Relaxed structures from a DFT study of these cases:
- MoO2Cl2 adsorbed on a full inhibitor layer of octylphosphonic acid (bound by OctPO3H2 + OH* → PC8H18O3* + H2O; 4.1 per nm²) on amorphous SiO2 with 4.1 OH per nm²
- the reaction [C8H17O3P]H* + MoO2Cl2 → [C8H17O3P]MoO2Cl* + HCl at a full inhibitor layer of octylphosphonic acid (bound by OctPO3H2 + OH* → PC8H18O3* + H2O; 4.1 per nm²) on amorphous SiO2 with 4.1 OH per nm²
- MoO2Cl2 adsorbed on a full inhibitor layer of octylphosphonic acid (bound by OctPO3H2 + OH* → PC8H18O3* + H2O; 4.1 per nm²), less one molecule per cell, on amorphous SiO2 with 4.1 OH per nm²
- the reaction O-H* + MoO2Cl2 → O-MoO2Cl* + HCl at a full inhibitor layer of octylphosphonic acid (bound by OctPO3H2 + OH* → PC8H18O3* + H2O; 4.1 per nm²), less one molecule per cell, on amorphous SiO2 with 4.1 OH per nm²

They can include metastable forms and reference structures, such as a clean host or a free molecule. Learned potentials proposed many of the starting structures, and made any amorphous part.

A slab (C40H97O70P5Si29), relaxed in r2SCAN+rVV10 with the first 34 atoms held:
241
Lattice="12.0481 0 0 -0.1842 12.0409 0 0 0 35" pbc="T T F"
H 6.495 8.504 6
H 1.397 2.37 6.221
H 5.891 4.253 6.189
H 11.44 11.547 6.236
O 0.269 11.591 6.618
O 0.771 2.226 6.933
O 8.161 3.645 7.092
H 10.633 4.226 7.212
Si 6.606 3.958 7.436
Si 6.571 8.685 7.449
Si 0.771 0.764 7.654
O 7.192 10.182 7.743
H 2.94 4.14 7.884
Si 9.444 3.98 8.027
O 5.941 2.668 8.147
O 7.549 7.546 8.092
O 5.076 8.57 8.086
O 2.237 0.405 8.21
O 6.488 5.182 8.481
O 9.145 0.083 8.704
O 11.695 0.874 8.784
O 9.067 5.368 8.81
O 3.884 10.753 8.875
O 9.703 2.679 8.951
Si 7.654 6.183 8.968
Si 7.948 10.878 9.001
Si 3.326 0.06 9.346
Si 10.2 1.178 9.301
Si 4.285 9.267 9.312
O 8.806 9.659 9.647
O 2.968 8.441 9.835
O 6.863 11.426 10.101
O 5.329 9.28 10.562
O 2.308 11.819 10.685
Si 2.991 4.285 9.328
O 2.946 5.878 9.481
O 4.473 1.168 9.666
Si 5.361 2.527 9.681
O 4.372 3.757 9.98
O 1.786 3.539 10.119
O 7.352 6.423 10.553
Si 2.831 7.025 10.58
O 10.286 1.067 10.907
O 6.487 2.653 10.875
Si 9.222 9.472 11.2
O 1.386 6.854 11.296
O 10.727 9.974 11.41
O 11.703 3.228 11.521
Si 1.271 3.296 11.64
O 4.137 7.013 11.558
O 9.007 7.976 11.736
Si 7.113 11.46 11.694
O 9.014 3.157 11.782
Si 10.423 2.336 11.918
Si 4.953 8.389 11.902
Si 7.67 7.087 11.999
Si 2 0.296 12.129
O 7.821 0.863 12.147
Si 7.573 2.458 12.077
O 8.251 10.408 12.079
O 1.953 1.926 12.217
O 0.314 11.818 12.319
O 6.398 7.998 12.504
O 1.637 4.594 12.56
O 5.84 11.102 12.631
Si 1.113 6.124 12.725
Si 11.441 10.572 12.724
O 3.908 9.204 12.841
O 7.961 6.103 13.235
O 11.623 6.172 13.273
O 0.273 9.328 13.26
O 2.729 11.602 13.26
O 10.691 1.809 13.411
O 7.245 2.819 13.651
O 1.884 7.133 13.757
O 10.362 11.177 13.783
Si 3.299 10.239 13.929
Si 1.101 8.451 14.336
Si 5.892 11.173 14.254
Si 10.36 0.618 14.453
O 4.169 4.662 14.518
O 6.234 0.657 14.652
O 7.142 10.212 14.737
Si 7.422 1.722 14.85
H 3.251 4.423 14.798
Si 11.102 6.591 14.775
O 9.58 7.015 14.84
O 8.815 0.905 14.888
O 6.269 5.888 14.937
Si 7.962 6.394 14.87
O 2.226 9.474 14.882
O 4.532 10.628 14.897
O -0.01 7.83 15.349
O 1.605 4.15 15.414
H 4.186 7.613 15.398
P 4.992 5.408 15.627
O 7.453 7.878 15.624
O 11.341 0.61 15.722
H 9.831 9.692 15.743
O 11.389 5.324 15.777
O 8.4 5.182 15.942
P 7.519 9.357 15.989
H 11.582 1.472 16.112
H 2.977 6.538 16.064
C 4.03 6.829 16.145
P 0.477 4.372 16.34
H 8.937 11.08 16.34
O 7.165 2.301 16.364
C 9.104 10.008 16.495
O 11.708 3.082 16.703
O 5.244 4.507 16.822
H 3.802 9.356 17.049
H 4.871 2.948 17.144
H 10.774 3.326 17.105
O 6.438 9.589 17.064
H 6.315 10.586 17.287
O 6.511 0.027 17.399
O 4.907 1.981 17.408
P 6.393 1.505 17.521
P 8.687 4.957 17.463
H 6.473 4.769 17.606
H 10.366 6.63 17.563
C 4.329 7.345 17.551
O 9.494 3.719 17.678
H 1.224 6.146 17.72
H 5.399 7.534 17.669
H 2.476 8.431 17.711
H 3.009 4.408 17.835
C 3.553 8.626 17.823
C 0.977 5.093 17.902
C 9.65 9.824 17.921
H 10.07 8.829 18.04
H 10.494 10.517 17.987
H 8.799 7.223 18.113
O 7.304 4.969 18.18
C 9.499 6.387 18.18
H 4.071 6.574 18.28
C 2.172 4.378 18.536
H 3.636 11.293 18.532
H 0.108 5.072 18.565
H 1.942 3.319 18.695
H 8.163 11.105 18.738
H 8.153 2.227 18.909
H 7.815 9.417 18.982
C 8.626 10.15 19.007
H 2.112 10.574 19.006
C 7.081 2.081 19.063
C 3.807 9.257 19.184
H 6.666 3.071 19.262
H 11.86 7.094 19.341
C 3.173 10.64 19.282
H 4.67 4.787 19.365
H 4.888 9.34 19.354
C 9.945 6.158 19.634
H 10.315 5.132 19.743
H 2.515 6.13 19.725
C 2.598 5.042 19.846
H 3.535 1.26 19.915
H 10.667 8.157 20.028
H 3.42 8.61 19.983
H 10.342 0.07 20.149
H 7.385 0.222 20.097
C 11.039 7.132 20.066
H 5.748 0.818 20.211
C 6.795 1.131 20.228
C 4.033 4.719 20.255
H 9.08 6.237 20.302
H 11.227 10.727 20.281
H 1.946 0.719 20.397
C 9.122 10.243 20.446
H 4.109 3.682 20.603
H 6.587 5.56 20.575
C 3.003 0.687 20.684
H 1.9 4.781 20.651
C 10.307 11.166 20.689
C 3.298 11.281 20.656
H 9.349 9.249 20.845
H 7.072 8.024 20.949
H 8.432 3.341 20.956
H 4.373 6.702 20.969
H 1.41 7.833 21.028
H 4.345 11.235 20.987
H 8.28 10.597 21.053
H 9.247 1.83 21.297
C 4.576 5.68 21.308
H 2.731 10.694 21.39
C 6.072 5.512 21.543
H -0.089 5.813 21.487
C 11.595 6.848 21.452
C 7.108 1.764 21.585
C 8.445 2.491 21.649
H 6.312 2.471 21.84
C 0.677 7.79 21.844
H 11.794 1.222 21.882
H 6.261 4.51 21.939
C 6.631 7.969 21.95
H 5.605 8.336 21.873
H 0.282 8.808 21.949
C 3.193 1.34 22.047
H 2.765 2.345 22.084
H 0.552 11.849 22.149
H 10.791 6.909 22.197
C 10.494 11.452 22.173
H 4.254 1.419 22.297
H 4.033 5.558 22.254
H 7.076 0.983 22.354
H 9.933 4.685 22.363
C 11.867 0.307 22.481
C 6.688 6.543 22.486
H 10.873 3.227 22.595
H 7.18 8.658 22.594
H 9.579 11.917 22.563
H 7.733 6.269 22.665
H 3.199 8.424 22.67
H 10.602 10.504 22.717
H 2.719 0.748 22.834
C 8.79 3.007 23.041
C 10.072 3.831 23.036
H 1.771 6.338 22.964
C 1.389 7.354 23.119
H 1.469 10.156 23.345
H 7.955 3.612 23.415
H 6.191 6.494 23.462
C 2.539 8.27 23.533
H 8.891 2.163 23.736
H 0.663 7.286 23.94
C 11.97 0.66 23.958
C 2.075 9.616 24.074
H 0.758 1.332 24.158
H 11.057 1.154 24.3
H 11.525 4.779 24.298
H 3.147 7.767 24.292
H 2.92 10.257 24.334
C 10.527 4.34 24.401
H 9.491 6.244 24.365
H -0.125 11.804 24.566
C 9.591 5.373 25.017
H 1.467 9.483 24.973
H 10.638 3.49 25.084
H 8.59 4.968 25.18
H 9.966 5.722 25.981

A slab (C40Cl2H97MoO72P5Si29), relaxed in r2SCAN+rVV10 with the first 34 atoms held:
246
Lattice="12.0481 0 0 -0.1842 12.0409 0 0 0 35" pbc="T T F"
H 6.495 8.504 6
H 1.397 2.37 6.221
H 5.891 4.253 6.189
H 11.44 11.547 6.236
O 0.269 11.591 6.618
O 0.771 2.226 6.933
O 8.161 3.645 7.092
H 10.633 4.226 7.212
Si 6.606 3.958 7.436
Si 6.571 8.685 7.449
Si 0.771 0.764 7.654
O 7.192 10.182 7.743
H 2.94 4.14 7.884
Si 9.444 3.98 8.027
O 5.941 2.668 8.147
O 7.549 7.546 8.092
O 5.076 8.57 8.086
O 2.237 0.405 8.21
O 6.488 5.182 8.481
O 9.145 0.083 8.704
O 11.695 0.874 8.784
O 9.067 5.368 8.81
O 3.884 10.753 8.875
O 9.703 2.679 8.951
Si 7.654 6.183 8.968
Si 7.948 10.878 9.001
Si 3.326 0.06 9.346
Si 10.2 1.178 9.301
Si 4.285 9.267 9.312
O 8.806 9.659 9.647
O 2.968 8.441 9.835
O 6.863 11.426 10.101
O 5.329 9.28 10.562
O 2.308 11.819 10.685
Si 2.99 4.282 9.329
O 2.921 5.872 9.497
O 4.471 1.171 9.667
Si 5.361 2.529 9.683
O 4.376 3.764 9.978
O 1.796 3.51 10.112
O 7.352 6.421 10.553
Si 2.82 7.028 10.59
O 10.289 1.069 10.906
O 6.485 2.652 10.882
Si 9.225 9.475 11.201
O 1.379 6.863 11.318
O 10.727 9.979 11.424
O 11.707 3.235 11.514
Si 1.276 3.291 11.635
O 4.134 7.014 11.559
O 9.009 7.978 11.732
Si 7.115 11.463 11.695
O 9.013 3.162 11.773
Si 10.425 2.345 11.908
Si 4.952 8.39 11.903
Si 7.67 7.093 11.992
Si 2.005 0.289 12.131
Si 7.576 2.461 12.081
O 8.253 10.412 12.079
O 7.827 0.866 12.152
O 1.945 1.919 12.23
O 0.323 11.808 12.343
O 1.655 4.593 12.54
O 6.399 8.002 12.501
O 5.843 11.107 12.634
Si 1.119 6.116 12.746
Si 11.435 10.571 12.746
O 3.916 9.197 12.854
O 7.956 6.114 13.236
O 2.745 11.588 13.242
O 11.637 6.138 13.32
O 0.241 9.319 13.301
O 10.693 1.821 13.399
O 7.263 2.83 13.658
O 1.892 7.139 13.765
O 10.363 11.202 13.798
Si 3.308 10.238 13.939
Si 5.898 11.188 14.257
Si 1.1 8.444 14.358
Si 10.367 0.649 14.459
O 4.092 4.694 14.54
O 6.241 0.677 14.639
O 7.164 10.251 14.745
H 3.153 4.497 14.824
Si 11.101 6.575 14.813
O 9.583 7.035 14.836
O 8.835 0.937 14.923
Si 7.428 1.734 14.864
O 6.227 5.926 14.906
Si 7.964 6.449 14.857
O 2.228 9.475 14.886
O 4.544 10.63 14.9
H 1.384 1.197 15.368
O 1.546 4.32 15.351
H 4.138 7.672 15.438
O 0.009 7.8 15.38
P 4.945 5.477 15.577
O 7.435 7.906 15.595
O 11.392 0.725 15.689
O 11.301 5.314 15.848
H 9.824 9.725 15.804
Cl 2.504 1.226 16.011
O 8.342 5.262 15.973
P 7.509 9.381 15.996
H 2.947 6.575 16.103
C 4 6.87 16.17
O 7.15 2.321 16.373
P 0.454 4.383 16.353
H 8.913 11.078 16.477
C 9.082 9.996 16.56
O 11.73 3.085 16.688
O 5.215 4.518 16.768
O 6.402 9.586 17.046
H 3.799 9.378 17.111
H 4.835 2.855 17.196
H 10.144 3.674 17.227
H 6.299 10.582 17.292
O 6.573 0.011 17.351
H 6.075 4.739 17.401
P 6.45 1.478 17.545
O 4.943 1.924 17.496
P 8.474 5.06 17.512
Mo 11.435 1.194 17.586
C 4.326 7.36 17.582
O 9.276 3.735 17.689
H 1.155 6.164 17.75
H 10.315 6.534 17.696
H 5.397 7.549 17.686
H 3.067 4.59 17.767
H 2.473 8.442 17.753
O 9.83 0.779 17.91
C 0.985 5.091 17.906
C 3.549 8.636 17.874
H 10.018 8.716 18.038
C 9.592 9.714 17.985
H 10.432 10.393 18.129
O 0.143 11.936 18.103
O 7.132 4.968 18.172
H 8.791 7.262 18.21
C 9.409 6.365 18.283
H 4.076 6.581 18.304
H 2.109 3.347 18.54
C 2.245 4.43 18.466
H 0.156 4.982 18.61
H 3.65 11.282 18.568
H 8.108 10.945 18.867
H 8.209 1.98 19.024
H 7.729 9.244 18.989
H 2.112 10.578 18.999
C 7.122 1.994 19.106
C 8.548 9.965 19.074
C 3.788 9.253 19.245
H 6.817 3.027 19.287
C 3.16 10.64 19.313
H 4.714 4.848 19.399
H 4.867 9.32 19.441
Cl 11.744 2.45 19.574
H 11.841 6.649 19.717
H 3.284 1.253 19.834
C 2.619 5.006 19.828
H 2.516 6.099 19.783
C 9.763 6.076 19.754
H 10.027 5.019 19.876
H 10.762 7.985 20.008
H 3.371 8.608 20.031
H 7.075 0.075 20.082
H 5.546 0.927 20.137
C 6.627 1.063 20.22
C 4.048 4.677 20.252
C 10.93 6.933 20.251
H 1.754 0.595 20.353
H 8.879 6.247 20.377
H 11.173 10.294 20.359
H 10.21 11.752 20.392
H 4.137 3.612 20.496
C 9.038 9.942 20.521
C 2.808 0.675 20.638
H 1.9 4.667 20.584
H 6.514 5.733 20.615
C 3.225 11.316 20.673
C 10.291 10.749 20.829
H 9.184 8.91 20.857
H 4.265 11.355 21.026
H 8.613 2.869 21.079
H 8.219 10.325 21.144
H 4.223 6.573 21.226
H 6.812 8.139 21.286
C 4.537 5.539 21.413
H 2.685 10.714 21.413
H 9.086 1.234 21.48
C 6.961 1.595 21.613
C 6.053 5.5 21.583
C 11.17 6.789 21.747
H 1.264 6.911 21.718
C 8.406 2.045 21.774
H 6.297 2.435 21.845
H 6.365 4.48 21.827
H 2.416 2.384 21.925
H 0.471 8.467 21.884
C 2.932 1.421 21.958
H 11.185 5.724 22.009
H 12.023 0.508 22.189
H 3.98 1.608 22.213
C 0.428 7.422 22.214
H 5.339 8.202 22.25
H 6.731 0.815 22.349
H 4.047 5.235 22.346
H 10.326 7.225 22.299
C 6.395 7.928 22.275
C 10.515 10.863 22.331
H 0.61 11.014 22.353
H 10.274 3.862 22.526
C 6.596 6.46 22.639
H 2.742 8.921 22.662
C 11.796 11.588 22.714
H 2.498 0.84 22.776
H 7.666 6.266 22.774
H 10.518 9.859 22.778
H 9.658 11.385 22.778
H 10.864 2.275 22.96
H 6.888 8.589 22.99
C 8.745 2.516 23.181
C 10.165 3.061 23.268
H 8.026 3.29 23.477
H 6.126 6.249 23.607
C 0.611 7.335 23.728
C 2.648 8.879 23.749
H 2.669 6.733 23.822
H 8.619 1.691 23.895
H 0.278 6.348 24.066
H 2.026 9.723 24.06
C 2.048 7.553 24.198
H -0.052 8.062 24.213
H 3.646 9.027 24.167
C -0.142 11.806 24.216
H 9.834 5.609 24.337
H 0.97 0.272 24.492
H 11.259 0.375 24.581
C 10.569 3.591 24.64
H 11.634 3.846 24.618
H 11.874 10.854 24.754
C 9.77 4.812 25.084
H 8.714 4.577 25.225
H 2.079 7.486 25.29
H 10.466 2.793 25.385
H 10.146 5.212 26.027

A slab (C40ClH96MoO72P5Si29), relaxed in r2SCAN+rVV10 with the first 34 atoms held:
244
Lattice="12.0481 0 0 -0.1842 12.0409 0 0 0 35" pbc="T T F"
H 6.495 8.504 6
H 1.397 2.37 6.221
H 5.891 4.253 6.189
H 11.44 11.547 6.236
O 0.269 11.591 6.618
O 0.771 2.226 6.933
O 8.161 3.645 7.092
H 10.633 4.226 7.212
Si 6.606 3.958 7.436
Si 6.571 8.685 7.449
Si 0.771 0.764 7.654
O 7.192 10.182 7.743
H 2.94 4.14 7.884
Si 9.444 3.98 8.027
O 5.941 2.668 8.147
O 7.549 7.546 8.092
O 5.076 8.57 8.086
O 2.237 0.405 8.21
O 6.488 5.182 8.481
O 9.145 0.083 8.704
O 11.695 0.874 8.784
O 9.067 5.368 8.81
O 3.884 10.753 8.875
O 9.703 2.679 8.951
Si 7.654 6.183 8.968
Si 7.948 10.878 9.001
Si 3.326 0.06 9.346
Si 10.2 1.178 9.301
Si 4.285 9.267 9.312
O 8.806 9.659 9.647
O 2.968 8.441 9.835
O 6.863 11.426 10.101
O 5.329 9.28 10.562
O 2.308 11.819 10.685
Si 2.986 4.283 9.328
O 2.93 5.875 9.489
O 4.472 1.169 9.666
Si 5.358 2.529 9.68
O 4.37 3.761 9.978
O 1.786 3.522 10.112
O 7.351 6.423 10.552
Si 2.823 7.027 10.585
O 10.286 1.069 10.907
O 6.484 2.658 10.874
Si 9.225 9.478 11.201
O 1.38 6.861 11.308
O 10.728 9.978 11.427
O 11.705 3.232 11.521
Si 1.274 3.292 11.636
O 4.135 7.013 11.558
O 9.005 7.982 11.734
Si 7.113 11.461 11.695
O 9.011 3.161 11.77
Si 10.422 2.342 11.913
Si 4.949 8.391 11.901
Si 7.668 7.095 11.992
Si 2.003 0.292 12.133
O 7.813 0.868 12.149
Si 7.572 2.464 12.073
O 8.257 10.417 12.079
O 1.951 1.921 12.219
O 0.322 11.806 12.334
O 1.656 4.593 12.544
O 6.395 8.001 12.503
O 5.844 11.086 12.629
Si 1.121 6.117 12.736
Si 11.433 10.577 12.749
O 3.904 9.202 12.841
O 7.961 6.114 13.233
O 11.64 6.138 13.308
O 0.236 9.322 13.307
O 2.737 11.603 13.262
O 10.68 1.821 13.406
O 7.247 2.838 13.647
O 1.892 7.138 13.758
O 10.362 11.207 13.801
Si 3.302 10.237 13.933
Si 5.894 11.18 14.253
Si 1.098 8.442 14.356
Si 10.348 0.651 14.467
O 4.089 4.72 14.522
O 6.215 0.678 14.603
Si 7.402 1.732 14.843
H 3.156 4.506 14.816
Si 11.118 6.558 14.81
O 9.598 7.004 14.846
O 7.163 10.254 14.751
O 8.805 0.933 14.909
O 6.235 5.927 14.909
Si 7.975 6.436 14.855
O 2.227 9.472 14.884
O 4.54 10.621 14.897
O 1.598 4.233 15.383
O 0.015 7.79 15.38
H 4.171 7.693 15.455
P 4.947 5.484 15.569
O 7.457 7.902 15.582
O 11.329 0.726 15.724
O 11.352 5.287 15.824
H 9.826 9.736 15.795
O 8.344 5.237 15.964
P 7.516 9.373 15.993
H 2.957 6.602 16.087
C 4.013 6.881 16.171
O 7.1 2.306 16.352
P 0.488 4.353 16.36
H 8.917 11.075 16.495
C 9.088 9.993 16.559
O 11.745 3.073 16.712
O 5.199 4.51 16.753
O 6.407 9.558 17.045
H 4.754 2.817 17.134
H 3.802 9.37 17.136
H 10.148 3.654 17.234
H 6.278 10.553 17.279
O 6.325 12.024 17.298
O 4.852 1.874 17.389
H 6.059 4.714 17.385
P 6.365 1.449 17.492
P 8.468 5.023 17.502
Mo 11.441 1.203 17.594
C 4.324 7.347 17.594
O 9.263 3.689 17.664
H 1.19 6.151 17.742
H 10.324 6.477 17.697
H 5.395 7.528 17.716
H 3.087 4.564 17.792
H 2.473 8.429 17.766
C 1.009 5.081 17.907
C 3.548 8.623 17.893
O 9.883 0.693 18.014
H 10.014 8.683 18.018
C 9.603 9.688 17.977
H 10.454 10.355 18.124
O 0.293 12.037 18.052
O 7.125 4.936 18.159
H 8.806 7.22 18.2
C 9.413 6.317 18.279
H 4.059 6.56 18.302
C 2.257 4.411 18.483
H 2.108 3.33 18.56
H 0.173 4.984 18.604
H 3.574 11.257 18.605
H 8.13 10.927 18.863
H 8.102 1.963 18.972
H 7.74 9.228 18.98
C 7.015 1.966 19.061
C 8.563 9.944 19.068
H 2.066 10.513 19.069
H 6.704 2.996 19.249
C 3.781 9.23 19.27
H 4.719 4.825 19.422
C 3.12 10.6 19.359
H 4.859 9.321 19.458
Cl 11.724 2.472 19.599
H 11.832 6.598 19.736
C 2.624 4.983 19.848
C 9.754 6.026 19.752
H 2.523 6.076 19.807
H 3.233 1.212 19.887
H 10.018 4.97 19.875
H 6.991 0.041 20.024
H 10.751 7.935 20.011
H 5.459 0.887 20.106
H 3.387 8.565 20.051
C 6.541 1.026 20.175
C 4.052 4.651 20.274
C 10.915 6.884 20.259
H 1.716 0.548 20.431
H 8.864 6.197 20.366
H 11.187 10.246 20.375
H 10.237 11.715 20.398
H 4.14 3.584 20.512
C 9.047 9.916 20.516
H 1.902 4.64 20.599
H 6.515 5.699 20.632
C 2.775 0.63 20.698
C 3.201 11.274 20.719
C 10.306 10.712 20.835
H 9.183 8.882 20.852
H 8.553 2.81 21.023
H 8.228 10.305 21.135
H 4.246 11.32 21.054
H 4.221 6.54 21.26
H 6.811 8.113 21.274
H 9.013 1.171 21.414
C 4.541 5.506 21.439
H 2.678 10.666 21.467
C 6.893 1.55 21.566
C 6.057 5.475 21.604
C 8.343 1.987 21.715
H 1.234 6.856 21.742
H 6.24 2.397 21.804
C 11.14 6.742 21.757
H 6.375 4.459 21.858
H 0.446 8.415 21.908
C 2.922 1.374 22.016
H 2.411 2.34 21.992
H 11.147 5.678 22.022
H 12.029 0.462 22.216
C 0.397 7.369 22.234
H 5.338 8.185 22.238
H 6.661 0.772 22.302
H 3.974 1.555 22.255
H 10.293 7.184 22.3
C 6.395 7.912 22.266
C 10.513 10.824 22.34
H 4.055 5.194 22.372
H 0.608 10.965 22.387
H 10.221 3.796 22.467
C 6.598 6.45 22.647
H 2.716 8.855 22.702
C 11.793 11.542 22.739
H 2.497 0.795 22.84
H 7.669 6.26 22.785
H 10.505 9.82 22.787
H 9.654 11.351 22.777
H 10.811 2.209 22.893
H 6.888 8.583 22.973
C 8.693 2.449 23.123
C 10.114 2.993 23.206
H 7.977 3.222 23.427
H 6.13 6.25 23.618
C 0.571 7.277 23.749
H 8.57 1.621 23.833
H 2.624 6.659 23.844
C 2.619 8.805 23.788
H 0.227 6.292 24.083
H 2.001 9.651 24.103
C 2.007 7.481 24.225
H -0.087 8.009 24.233
H 3.615 8.944 24.211
C -0.161 11.758 24.243
H 9.78 5.536 24.29
H 0.946 0.224 24.528
H 11.235 0.326 24.598
C 10.521 3.519 24.58
H 11.585 3.777 24.555
H 11.849 10.806 24.779
C 9.72 4.735 25.032
H 8.665 4.496 25.175
H 10.422 2.717 25.321
H 2.035 7.405 25.316
H 10.098 5.13 25.977

A slab (C40H97O70P5Si29), relaxed in r2SCAN+rVV10 with the first 34 atoms held:
241
Lattice="12.0481 0 0 -0.1842 12.0409 0 0 0 35" pbc="T T F"
H 6.495 8.504 6
H 1.397 2.37 6.221
H 5.891 4.253 6.189
H 11.44 11.547 6.236
O 0.269 11.591 6.618
O 0.771 2.226 6.933
O 8.161 3.645 7.092
H 10.633 4.226 7.212
Si 6.606 3.958 7.436
Si 6.571 8.685 7.449
Si 0.771 0.764 7.654
O 7.192 10.182 7.743
H 2.94 4.14 7.884
Si 9.444 3.98 8.027
O 5.941 2.668 8.148
O 7.549 7.546 8.092
O 5.076 8.57 8.086
O 2.237 0.405 8.21
O 6.488 5.182 8.481
O 9.145 0.083 8.704
O 11.695 0.874 8.784
O 9.067 5.368 8.81
O 3.884 10.753 8.875
O 9.703 2.679 8.951
Si 7.654 6.183 8.968
Si 7.948 10.878 9.001
Si 3.326 0.06 9.346
Si 10.2 1.178 9.301
Si 4.285 9.267 9.312
O 8.806 9.659 9.647
O 2.968 8.441 9.835
O 6.863 11.426 10.101
O 5.329 9.28 10.562
O 2.308 11.819 10.685
Si 3.006 4.289 9.323
O 2.995 5.886 9.427
O 4.472 1.168 9.665
Si 5.362 2.524 9.677
O 4.378 3.755 9.983
O 1.802 3.576 10.145
Si 2.854 7.009 10.546
O 7.378 6.421 10.564
O 10.283 1.065 10.908
O 6.494 2.655 10.861
O 1.402 6.797 11.231
Si 9.204 9.472 11.207
O 10.706 9.989 11.415
O 11.715 3.21 11.507
O 4.143 6.994 11.54
Si 1.279 3.286 11.653
Si 7.098 11.469 11.694
O 9.018 3.166 11.762
O 9.004 7.985 11.764
Si 10.422 2.34 11.908
Si 4.949 8.375 11.891
Si 7.673 7.077 12.032
Si 2.003 0.284 12.134
O 7.825 0.871 12.135
Si 7.579 2.466 12.058
O 8.224 10.406 12.083
O 1.969 1.916 12.223
O 0.306 11.831 12.3
O 6.385 7.994 12.49
O 1.606 4.568 12.615
O 5.803 11.158 12.619
Si 1.085 6.109 12.662
Si 11.43 10.594 12.718
O 3.892 9.179 12.827
O 11.566 6.207 13.115
O 7.953 6.143 13.298
O 0.251 9.352 13.276
O 2.699 11.558 13.272
O 10.677 1.838 13.413
O 7.242 2.835 13.625
O 1.835 7.107 13.719
O 10.368 11.212 13.781
Si 3.282 10.189 13.932
Si 5.844 11.247 14.243
Si 1.052 8.412 14.318
Si 10.32 0.645 14.444
O 6.129 0.737 14.65
Si 11.177 6.39 14.7
O 7.183 10.42 14.717
O 8.758 0.875 14.823
Si 7.387 1.73 14.817
O 4.142 4.81 14.855
O 2.213 9.4 14.882
O 4.53 10.593 14.884
Si 7.952 6.379 14.987
O 9.632 6.445 15.004
O 6.516 5.445 15.06
O 7.443 7.999 15.098
H 3.316 4.447 15.287
O -0.1 7.746 15.272
H 9.922 9.37 15.327
O 11.886 5.103 15.396
H 4.75 7.654 15.537
O 11.25 0.676 15.756
P 7.628 9.362 15.757
P 5.195 5.335 15.88
H 11.503 1.535 16.144
O 1.968 3.914 16.112
C 9.32 9.687 16.18
H 9.405 10.775 16.249
O 7.241 2.316 16.336
C 4.77 6.991 16.407
P 0.621 4.348 16.526
H 2.631 6.986 16.459
H 2.598 11.515 16.492
H 2.637 1.218 16.732
O 8.02 6.274 16.775
O 11.719 3.133 16.869
H 5.598 7.32 17.039
O 6.701 9.501 16.985
H 10.789 3.518 17.073
O 5.272 4.429 17.084
C 2.796 0.264 17.242
C 3.453 7.049 17.178
O 9.554 4.325 17.289
H 6.612 10.49 17.252
H 10.918 9.088 17.437
H 3.315 9.194 17.392
O 6.642 12.003 17.352
H 9.544 8.006 17.514
C 9.826 9.056 17.485
P 7.033 1.408 17.641
H 3.794 0.285 17.686
H 1.032 6.363 17.714
P 8.542 5.275 17.839
H 3.373 6.164 17.816
H 0.567 11.977 17.788
H 9.299 1.241 17.909
H 5.44 2.85 17.855
H 6.454 4.563 17.895
C 0.557 5.412 17.964
C 3.301 8.307 18.034
H 11.545 5.615 18.141
C 1.719 0.023 18.292
O 5.784 2.054 18.329
O 7.302 4.581 18.48
H 2.305 8.284 18.497
H 9.532 10.881 18.51
C 8.531 1.652 18.577
H 8.716 2.72 18.63
H 5.288 8.842 18.703
C 9.337 9.823 18.711
H 1.613 2.087 18.79
H 8.252 9.733 18.799
H 1.718 11.101 18.784
H 11.18 1.908 18.924
H 2.223 4.47 18.962
H 10.042 6.758 19.031
H 11.06 0.177 19.076
C 4.357 8.467 19.135
C 1.198 4.777 19.195
C 1.668 1.139 19.333
C 9.163 6.16 19.275
H 5.232 6.492 19.31
H 0.655 3.862 19.453
H -0.155 10.24 19.493
H 8.371 6.852 19.582
H 11.844 8.494 19.575
C 11.185 1.095 19.657
H 4.014 9.248 19.823
H 2.618 1.161 19.88
C 4.667 7.201 19.929
H 8.262 11.974 19.878
C 8.626 1.008 19.959
H 10.364 4.582 20.12
H 1.73 6.635 20.123
C 11.49 9.406 20.075
C 9.966 9.468 20.06
H 3.739 6.684 20.195
C 0.506 1.073 20.33
C 9.488 5.178 20.405
C 1.204 5.713 20.392
H 9.557 8.531 20.443
H 8.661 4.47 20.524
C 10.001 1.263 20.608
H 7.838 1.406 20.605
H 0.178 6.016 20.628
H 9.647 10.237 20.774
H 1.87 10.362 20.873
H 0.594 0.176 20.954
H 0.582 1.924 21.019
H 10.023 2.278 21.02
H 6.344 8.066 20.983
H 1.962 8.632 21.102
C 5.444 7.477 21.21
H 2.819 4.664 21.354
H 6.583 5.659 21.356
H 10.114 0.588 21.464
C 0.016 9.468 21.486
C 1.537 9.548 21.526
C 1.846 5.093 21.626
H 10.548 6.598 21.643
C 9.743 5.86 21.742
H 4.833 8.108 21.869
H 1.232 4.251 21.97
H 4.969 5.543 22.015
C 5.841 6.205 21.951
H 8.851 6.425 22.034
H 11.647 10.346 21.996
H 11.727 8.6 22.069
H 2.746 6.862 22.448
H 10.967 4.27 22.505
C 10.099 4.858 22.831
C 2.027 6.094 22.758
H 9.275 4.141 22.943
H 1.079 6.623 22.925
C 2.076 9.774 22.93
H 3.168 9.79 22.947
H 7.193 7.197 23.335
H 1.724 10.729 23.33
C 6.372 6.475 23.353
H 1.744 8.988 23.612
H 6.738 5.564 23.832
H 3.438 4.941 23.904
H 5.588 6.895 23.988
C 2.492 5.473 24.067
H 11.23 6.207 24.065
C 10.406 5.491 24.18
H 1.768 4.713 24.389
H 9.542 6.074 24.52
H 11.597 3.836 24.859
H 3.384 7.263 24.853
C 10.782 4.464 25.24
C 2.673 6.496 25.181
H 1.724 7.019 25.344
H 9.935 3.787 25.408
H 4.116 5.379 26.349
H 0 5.763 26.386
C 3.15 5.872 26.484
C 11.207 5.083 26.565
H 2.443 5.118 26.838
H 10.392 5.704 26.954
H 0.38 3.424 27.238
H 3.264 6.618 27.272
C 11.603 4.041 27.602
H 10.768 3.373 27.825
H 11.921 4.503 28.538
